Simulation summary

compound; symmetry; functional; mean atomic volume [Å^3/atom]
Be3 Mg1 Se4; P-43m; WC; 19.2
Bi1 Cd1 In3; P21/m; HSE06 hybrid DFT; 27.2